Relaxed structures from a DFT study of the gas-phase protolysis MoHCp(CO)3 + N2H4 → MoH(NH2NH)(CO)3 + CpH

They can include metastable forms and fragments. Learned potentials proposed many of the starting structures.

A free molecule (3 C, 4 H, 1 Mo, 2 N and 3 O atoms, singlet), relaxed in ωB97X-D3(BJ):
13
pbc="F F F"
Mo -0.026 -0.067 0.146
C 1.177 -1.445 0.856
O 1.917 -2.23 1.257
C -1.774 -0.81 0.643
O -2.818 -1.212 0.914
C -0.051 0.459 2.055
O -0.07 0.742 3.167
H -0.355 -1.709 -0.218
N 0.403 1.586 -0.828
H 0.63 2.544 -1.052
N 0.291 0.7 -1.932
H 1.152 0.544 -2.444
H -0.477 0.898 -2.563

The products' complex (8 C, 10 H, 1 Mo, 2 N and 3 O atoms, singlet), relaxed in ωB97X-D3(BJ):
24
pbc="F F F"
Mo 0.179 -0.463 -1.151
C 0.556 -0.014 2.281
H 0.86 -0.861 2.902
C 1.298 0.453 1.092
H 2.303 0.127 0.827
C 0.638 1.531 0.559
H 1.047 2.222 -0.178
C -0.564 1.844 1.412
H -0.438 2.844 1.868
C -0.529 0.768 2.46
H -1.286 0.656 3.239
C 1.842 -1.528 -1.407
O 2.789 -2.155 -1.588
C 0.024 1.03 -2.466
O -0.064 1.865 -3.248
C -0.436 -1.521 -2.664
O -0.786 -2.135 -3.577
H 1.634 0.287 -1.698
N -1.708 -0.42 -0.192
H -2.503 -0.709 -0.753
H -1.513 1.843 0.854
N -1.026 -1.603 0.238
H -0.879 -1.577 1.241
H -1.437 -2.483 -0.051
